compound & symmetry & system & functional & result \\
\hline
Cd₂Ga₃AlIn₂ & C2/m & - & r2SCAN & formation energy 0.1 eV per atom \\
Cu2MoSe4 & Ama2 & - & rev-vdW-DF2 & density of states within about 0.4 eV of the Fermi level 0.514 states/eV per atom; energy relative to the I-42m order 176.2 meV/atom \\
CoCu₂Pt₂Pd₄ & Imm2 & - & PET-OMat-S (machine-learned potential) & bulk modulus 173 GPa \\
InAlPAs & Pmm2 & +1.5% axial strain in the [001] direction & PBEsol & volume 24 Å³ per atom \\